DFT results

When the V_Cd× defect in CdAl2SnAs4 (space group I-4) is calculated with r²SCAN with the RPA's correction, the formation energy of a neutral Cd vacancy including the random phase approximation correction is 3.01 eV.